Hf2TiSe6 (space group P-31m), sheet, 4 layers / r²SCAN+D3(BJ) / cleavage energy Ecl: 0.39 J m-2
TaNb7P8 (space group Cmm2) / r²SCAN-L / density of states N(E) averaged over approximately EF ± 0.4 eV: 0.260 states/eV per atom
AlP3 (space group R-3m) / PET-OMAD-S (machine-learned potential) / c44: 29.01 GPa / Poisson's ratio (Voigt–Reuss–Hill average): 0.289 / longitudinal wave velocity of the polycrystalline aggregate: 6.290 km/s / polycrystalline shear wave velocity: 3.428 km/s / Debye temperature derived from elastic moduli: 448.2 K
InGaSe3 (space group C2/m), sheet, layer count 1 / r²SCAN+D3(BJ) / cleavage energy Ecl: 0.31 J m-2
CdSnAsSb (space group Cm) / PET-OMat-S (machine-learned potential) / VRH shear modulus G: 14.69 GPa / Hill-averaged Young's modulus: 38.91 GPa / Poisson's ratio (Voigt–Reuss–Hill average): 0.324 / longitudinal wave velocity of the polycrystalline aggregate: 3.239 km/s / polycrystalline shear wave velocity: 1.651 km/s / Debye temperature derived from elastic moduli: 171.8 K
PtS2 (space group P63mc), sheet, layer count 1 / PET-OMat-S+D3(BJ) (machine-learned potential) / cleavage energy Ecl: 0.50 J m-2
Ba2SrWO6(010) surface (space group C2/m), 9.0 Å thick layer / PBEsol / ionisation energy: 5.25 eV
InP / HSE06 / calculated widest band gap in the vicinity of the Fermi level: 1.373 eV / calculated occupied-unoccupied gap: 1.373 eV; vs observed: band gap 1.35 eV (sphalerite, at Γ)
MnRu2As(110) surface (space group Fm-3m), 8.4 Å thick layer / r²SCAN / density of states N(E) averaged over approximately EF ± 0.2 eV: 0.561 states/eV per atom / degree of spin polarisation around EF: 36.83 % / maximum spin magnetic moment on a single atom: 4.042 Bohr magnetons
KLiCdO2 (space group C2/m) / PBEsol / me*: 0.37 m_e
Hf6PdIn2 (space group P-62m), cadmium on the indium site, sublattice concentration 1/6 / BEEF-vdW (remark: doubtful: it includes the strain energy of another functional's geometry) / energy of substitution: 0.68 eV
Cu3AsS4 (space group Pmn21) / rev-vdW-DF2 / density of states N(E) averaged over approximately EF ± 0.4 eV: 0.234 states/eV per atom
AsP (space group P21/m), magnesium on the arsenic site, sublattice concentration 1/16 / HSE06+D3(BJ) / calculated occupied-unoccupied gap: 0.000 eV
Mg2TiO4 (space group P4122), iron on the titanium site, sublattice concentration 1/4 / PBEsol / net magnetic moment of the simulation cell (spin only): 2 Bohr magnetons / maximum spin magnetic moment on a single atom: 1.755 Bohr magnetons
KAuC2(110) surface (space group P4/mmm), 6.0 Å thick layer / HSE06 / average nearest-neighbor distance ⟨dNN⟩: 1.876 angstrom / film thickness (nucleus to nucleus): 3.111 angstrom / shortest interatomic distance: 1.236 angstrom
Ta7Ir6 (space group R-3m), (10-11) surface, 13.4 Å film / HSE06 / work function: 4.48 eV
CoGe(001) surface (space group Pnma), 6.0 Å thick layer / optB86b-vdW (remark: doubtful: it includes the strain energy of another functional's geometry) / specific surface energy: 2.02 J m-2
CsKAu2 (space group P4/mmm) / PET-OMAD-S+D3(BJ) (machine-learned potential) / E_mix (ref. CsAu and KAu, both Pm-3m): 20.30 meV/atom
Zr2PdNi2, (100) film, ca. 10 Å thick, in the ordered crystal's own setting, outermost Ni sites occupied by Au / HSE06 / work function: 3.67 eV
In2Ga2PAs3 (space group C2), germanium on the arsenic site (site 1 of 2), sublattice concentration 1/12 / r²SCAN / calculated widest band gap in the vicinity of the Fermi level: 0.655 eV / calculated occupied-unoccupied gap: 0.000 eV
Au5Cu (space group Amm2), (010) surface, 8.5 Å film / BEEF-vdW / density of states N(E) averaged over approximately EF ± 0.2 eV: 0.330 states/eV per atom
Cs2NaScH6(110) surface (space group Fm-3m), 9.4 Å thick layer / HSE06 / electron affinity (EA): 1.74 eV
CaNi2Ga2 (space group P4/nmm) / WC / density of states N(E) averaged over approximately EF ± 0.2 eV: 0.617 states/eV per atom
PdAl4Si (space group I41/amd), (110) surface, 6.3 Å film / r²SCAN / density of states N(E) averaged over approximately EF ± 0.2 eV: 0.328 states/eV per atom